DFT results

When the neutral Ni(In) defect in ordered TiPdNiIn0.5Al0.5 (P-4m2) (32 atoms per supercell, pure elements as reference) is calculated with HSE06 (remark: doubtful: it includes the strain energy of another functional's geometry), the ΔE_f is 0.92 eV.
We ran TPSS on BaAl4O7 (P63/m) (remark: doubtful: it includes the strain energy of another functional's geometry) and found that its ΔE_f is -3.15 eV per atom.
We ran r2SCAN on ordered Sn0.3Ge0.7 (I-4m2) and found that its lattice parameter a is 4.201 Å and its c-axis lattice parameter is 29.91 Å.
When Y6Sb5Se (C2/m) is calculated with r2SCAN, the smallest interatomic separation is 3.036 Å.